First-principles data

Within PBEsol, NaFeO3 (R-3) is found to have a computed energy gap of 0.7 eV.

Within r2SCAN, Sr2MgAlIn2 (Cm) (+1.5% uniaxial strain along [010]) (remark: without LO-TO splitting) is found to have an ω_max(Γ) of 232 cm^-1.

Ga3AlN3As (Cm) was studied in LDA, where its ΔE_f equals -0.6 eV/atom.

SrCdO2 (Pnma) was studied in LDA, where its mean atomic volume equals 14 Å3/atom.

Within r2SCAN, Zr6Al3CN2 (C2/m) is found to have a D_calc of 5.547 g/cm3, an average nearest-neighbor distance of 2.457 Å, an a-axis length of 5.648 Å, a unit cell dimension b of 9.782 Å, a lattice parameter c of 7.484 Å and a lattice angle β of the conventional cell of 104.6 deg.

SrYB2O6 (R-3) was studied in PBEsol, where its bulk elastic modulus equals 90 GPa.

Within MACE-MPA-0 (machine-learned potential), Ti3C2N (P-3m1) is found to have a C44 of 210.6 GPa, a VRH Poisson's ratio of 0.213, a polycrystalline longitudinal sound velocity of 10.44 km/s, a transverse wave speed c_T in a polycrystalline solid of 6.308 km/s and an elastic Debye temperature θ_D of 963.7 K.

Within PET-OMAD-S (machine-learned potential), B3AlAsSb3 (R3m) is found to have a C44 of 47.16 GPa, a VRH Poisson's ratio of 0.269, an empirically predicted hardness H_V of 7.037 GPa, a polycrystalline longitudinal sound velocity of 5.194 km/s, a transverse wave speed c_T in a polycrystalline solid of 2.922 km/s and an elastic Debye temperature θ_D of 362.7 K.